Q: What does transition-state theory with Eckart tunneling on PW6B95-D3(BJ)//ωB97X-D3(BJ) give for the reaction of Al(CH3)ClF with HF to form AlClF2 and CH4 in the gas phase (remark: the same calculation in ωB97M-V missed its lab check on rates; overstated, as the saddle lies below the reactants)?
A: The log₁₀ of the second-order rate constant (cm³ molecule⁻¹ s⁻¹) in the infinite-pressure limit at 100 °C is -11.2, the log₁₀ of the second-order rate constant (cm³ molecule⁻¹ s⁻¹) in the infinite-pressure limit at 200 °C is -11.6, the log₁₀ of the second-order rate constant (cm³ molecule⁻¹ s⁻¹) in the infinite-pressure limit at 300 °C is -11.8 and the log₁₀ of the second-order rate constant (cm³ molecule⁻¹ s⁻¹) in the infinite-pressure limit at 400 °C is -12.0.